Computed values

We ran HSE06 on hexagonal francium scandium telluride FrScTe2 [P6_3/mmc] and found that its formation energy is -1.39 eV/atom. We ran HSE06 on tetragonal HfNiGa intermetallic [I4mm] and found that its formation energy is -0.42 eV/atom.